## Fe4GeZn (C2/m)
r2SCAN results
average volume of iron atoms by Bader partitioning: 11.7 Å³
average volume of zinc atoms by Bader partitioning: 11.8 Å³
average volume of germanium atoms by Bader partitioning: 14.9 Å³

## CeNa2S4Sb (P2/m)
r2SCAN results
average volume of sodium atoms by Bader partitioning: 9.6 Å³
average volume of cerium atoms by Bader partitioning: 20.2 Å³
average volume of antimony atoms by Bader partitioning: 20.6 Å³
average volume of sulfur atoms by Bader partitioning: 32.8 Å³

## Ge2SbTe4 (C2/m)
r2SCAN+rVV10 results
average volume of germanium atoms by Bader partitioning: 19.2 Å³
average volume of antimony atoms by Bader partitioning: 25.1 Å³
average volume of tellurium atoms by Bader partitioning: 36.8 Å³

## Au3GaMn (Cmcm)
r2SCAN results
average volume of manganese atoms by Bader partitioning: 11.1 Å³
average volume of gold atoms by Bader partitioning: 19.8 Å³
average volume of gallium atoms by Bader partitioning: 12.9 Å³

## La2Mn2O3Se2 (I4/mmm)
r2SCAN results
average volume of lanthanum atoms by Bader partitioning: 19.7 Å³
average volume of manganese atoms by Bader partitioning: 11.1 Å³
average volume of oxygen atoms by Bader partitioning: 13.3 Å³
average volume of selenium atoms by Bader partitioning: 30.1 Å³

## Co14FeIr (Amm2)
r2SCAN results
average volume of iron atoms by Bader partitioning: 10.1 Å³
average volume of cobalt atoms by Bader partitioning: 10.8 Å³
average volume of iridium atoms by Bader partitioning: 16.5 Å³

## CrTiW6 (P4/mmm)
r2SCAN results
average volume of titanium atoms by Bader partitioning: 9.2 Å³
average volume of tungsten atoms by Bader partitioning: 17.0 Å³
average volume of chromium atoms by Bader partitioning: 11.1 Å³

## Nd3O7Sb (Cmcm)
r2SCAN results
average volume of neodymium atoms by Bader partitioning: 16.5 Å³
average volume of antimony atoms by Bader partitioning: 8.9 Å³
average volume of oxygen atoms by Bader partitioning: 14.3 Å³